Calculated properties

Crystal, Symmetry, System, Method, Surface energy σ [J/m²]
Mg2SiO4, Fd-3m, "(111) surface, ending in half a plane of Mg over 4 O", r²SCAN, 2.08
C6H2Cl3OTl, C2/c, "(20-1) face, Cl termination above TlHOCl", r2SCAN+rVV10, 0.19
tetradymite-type Sb2Te2Se, -, "(01-18) face, Te termination above Sb", r2SCAN+rVV10, 0.34
Bi2O2(TeO3), Aem2, "(100) surface, ending in 2 O over Bi", r2SCAN+rVV10, 0.32